DFT results

With r²SCAN on r²SCAN+rVV10 geometries, we obtain for a surface Ru atom (bonded to 6 Al and 4 Ru, and to Cl of the adsorbate; 0.1 Å above the adsorbate-free surface's top heavy atom; one of 2 alike) beside reacted AlCl3 (split into AlCl2 (on Ru) and Cl (on Al and Ru)) on bare RuAl(110) surface (coverage 1.00 per nm²) (remark: other products may be lower) a Bader charge of Ru (ground state) of -1.53 e and a Bader charge of Ru (with the core hole, counting its charge) of -1.40 e.
Calculations on the reaction N-H* + Ru(EtCp)(dmpd) → N-Ru(EtCp)* + Hdmpd (Ru(EtCp)(dmpd) = (2,4-dimethylpentadienyl)(ethylcyclopentadienyl)ruthenium) on AlN(0001), with NH2 on three in four of the top Al atoms and NH3 on the rest (1.00 nm² cell) with rev-vdW-DF2//r²SCAN+rVV10 (remark: not checked against measurements; the polar slab has an unscreened field) yield a reaction energy (from the separated reactants to the separated products) of 0.49 eV.
Calculations on a Zn atom (bonded to 4 O; 3.46 Å from the defect) at an O vacancy (charge 0; the missing O was bonded to 1 In and 2 Zn; nearest metals Zn at 1.4 Å, In at 1.7 Å, Zn at 1.8 Å, In at 3.2 Å and Zn at 3.5 Å) in amorphous InGaZnO4 generated with a cooling rate of 270 K/ps with r2SCAN meta-GGA (remark: such values missed their lab check; a learned potential made the glass; the structure isn't a minimum in HSE06; the sign means little, as η is near 1) yield a quadrupole coupling C_Q of ⁶⁷Zn of -16.8 MHz and a field-gradient asymmetry η of 0.95.
With r2SCAN meta-GGA, we obtain for an O atom (bonded to 1 In and 3 Zn at 1.93 to 2.43 Å) in a-InGaZnO (In:Ga:Zn = 5:1:6) (defect-free, quenched sample 2) (remark: such values missed their lab check; a learned potential made the glass) a quadrupole coupling C_Q of ¹⁷O of -2.46 MHz and a field-gradient asymmetry η of 0.80.